According to SevenNet-l3i5 (machine-learned potential), trigonal ZrGe2SiO8 [P3] has a volume of 20 Å³/atom.

At the PET-OMat-S (machine-learned potential) level, Ga5AlAs6 [Pm] shows an energy of formation of -0.4 eV/atom.

At the GGA-PBEsol level, monoclinic La4Y2O9 [C2/m] ((001) in-plane biaxial strain of -1.5%) shows a volume of 15 Å³/atom.

According to PET-MAD-S 1.6 (machine-learned potential), TaVSe5 [Pm] has a lowest optical phonon at the zone centre (negative if imaginary) of 21.59 cm⁻¹.